Simulation summary

At the rev-vdW-DF2//r2SCAN+rVV10 level, the reaction Al(tfac)2* + F* → Al vacancy + AlF(tfac)2(g) (tfac = trifluoroacetylacetonate) at a top Al atom (originally bonded to 5 F) on α-AlF3(01-12) at its fivefold site (1.92 nm² cell) (remark: not checked against measurements; a state may be metastable) shows an E_des(etch product) of 4.18 eV.
At the ωB97M-V//r2SCAN+rVV10 level, the reaction Cu(CNCH3)2* + Cl* → Cu vacancy + CuCl(CNCH3)2(g) at a top Cu atom (originally bonded to 3 Cl) on (110) CuCl surface (1.60 nm² cell) (remark: not checked against measurements; the whole slab distorted, so it may not be the real surface) shows an E_des(etch product) of 2.11 eV.
According to ωB97M-V//r2SCAN+rVV10, the reaction Hf(OiPr)4* → Hf vacancy + Hf(OiPr)4(g) at a top Hf atom (originally bonded to 4 O and 3 Cl) on chlorinated monoclinic HfO2(-111), with 9.2 Cl per nm² (1.31 nm² cell) (remark: not checked against measurements; a state may be metastable; includes the strain of a crowded layer; may include a rearrangement of the surface) has an E_des(etch product) of 2.60 eV.
According to ωB97M-V//r2SCAN+rVV10, the reaction Cu(PMe3)2* + Br* → Cu vacancy + CuBr(PMe3)2(g) at a top Cu atom (originally bonded to 3 Br) on (110) CuBr surface (1.78 nm² cell) (remark: not checked against measurements; a state may be metastable; the whole slab distorted, so it may not be the real surface) has an E_des(etch product) of 2.29 eV.
According to rev-vdW-DF2//r2SCAN+rVV10, the reaction Zr(CH3CN)* + 4 F* → ZrF4(CH3CN)(g) at the added Zr atom (originally bonded to 6 F) on β-ZrF4(100) with one added ZrF4 unit (1.54 nm² cell) (remark: not checked against measurements) has an E_des(etch product) of 2.04 eV.
According to RPBE//r2SCAN+rVV10, the reaction In(OH)3* → In vacancy + In(OH)3(g) at a top In atom (originally bonded to 3 O and 3 F) on fluorinated (111)-oriented slab of bixbyite In2O3 with 3.4 × 10¹⁴ fluorine atoms per cm² (1.78 nm² cell) (remark: not checked against measurements) has an E_des(etch product) of 3.95 eV.
According to RPBE//r2SCAN+rVV10, the reaction Zr(OH)4* → Zr vacancy + Zr(OH)4(g) at a top Zr atom (originally bonded to 6 F) on β-ZrF4(100) (1.54 nm² cell) (remark: not checked against measurements) has an E_des(etch product) of 1.29 eV.
At the HSE06-D3(BJ)//r2SCAN+rVV10 level, the reaction Si(acac)4* + 4 H* (on O) → Si vacancy holding 4 H + Si(acac)4(g) at a top Si atom (originally bonded to 4 O) on amorphous SiO2 containing 1.4 free OH per nm² (1.45 nm² cell) (remark: not checked against measurements; a state may be metastable; another Si also takes a fifth neighbour, which the equation doesn't show; one patch of a glass that a learned potential made; the site is in a strained three-membered ring; the surface is metastable, as it has a lower form) shows an E_des(etch product) of 2.76 eV.
According to HSE06-D3(BJ)//r2SCAN+rVV10, the reaction Hf(N2H4)* + 4 F* → Hf vacancy + HfF4(N2H4)(g) at a top Hf atom (originally bonded to 6 F; already out on the surface, 6.3 Å from its lattice site) on fluorinated monoclinic HfO2(-111), with 18.3 F per nm² (in a rebuilt form of the surface, 1.31 nm² cell) (remark: not checked against measurements; the surface has many rebuilt forms, and lower ones may exist; the surface is metastable, as it has a lower form) has an E_des(etch product) of 2.84 eV.
At the RPBE//r2SCAN+rVV10 level, the reaction NiCl2(TMEDA)* + 2 H* (on O) → Ni vacancy holding 2 H + NiCl2(TMEDA)(g) (TMEDA = tetramethylethylenediamine) at a top Ni atom (originally bonded to 5 O) on adsorbate-free NiO(100) (1.38 nm² cell) (remark: not checked against measurements; its electronic state is in doubt) shows an E_des(etch product) of -0.24 eV.
According to ωB97M-V//r2SCAN+rVV10, the reaction Sr(HCOO)* + F* → Sr vacancy + SrF(HCOO)(g) at a top Sr atom (originally bonded to 7 F) on SrF2(111) (1.29 nm² cell) (remark: not checked against measurements) has an E_des(etch product) of 6.27 eV.
At the HSE06-D3(BJ)//r2SCAN+rVV10 level, the reaction Sn(HCOO)4* → Sn vacancy + Sn(HCOO)4(g) at a top Sn atom (originally bonded to 5 O and 1 F) on fluorinated rutile SnO2(110) slab with 9.3 surface F per nm² (1.29 nm² cell) (remark: not checked against measurements; a state may be metastable; sensitive to the slab's thickness) shows an E_des(etch product) of 2.80 eV.
According to HSE06-D3(BJ)//r2SCAN+rVV10, the reaction Ti(Me2amd)2* + 2 F* → Ti vacancy + TiF2(Me2amd)2(g) (Me2amd = N,N'-dimethylacetamidinate) at a top Ti atom (originally bonded to 4 O and 2 F) on anatase TiO2(101) fluorinated to 10.3 F per nm² (1.16 nm² cell) (remark: not checked against measurements; a state may be metastable) has an E_des(etch product) of 3.77 eV.
At the r2SCAN+rVV10 level, the reaction Zn(CF3COO)2* → Zn vacancy + Zn(CF3COO)2(g) at a top Zn atom (originally bonded to 5 F) on ZnF2(110) (1.65 nm² cell) (remark: not checked against measurements; a state may be metastable) shows an E_des(etch product) of 4.30 eV.
According to RPBE//r2SCAN+rVV10, the reaction Co(DME)* + 2 Cl* → CoCl2(DME)(g) (DME = 1,2-dimethoxyethane) at the added Co atom (originally bonded to 4 Cl) on CoCl2(10-14) with one added CoCl2 unit (1.49 nm² cell) (remark: not checked against measurements; its electronic state is in doubt) has an E_des(etch product) of -0.04 eV.
At the ωB97M-V//r2SCAN+rVV10 level, the reaction Hf(HCOO)4* → Hf vacancy + Hf(HCOO)4(g) at a top Hf atom (originally bonded to 6 F) on amorphous HfOF2 (1.39 nm² cell) (remark: not checked against measurements; one site of one small amorphous model) shows an E_des(etch product) of 4.57 eV.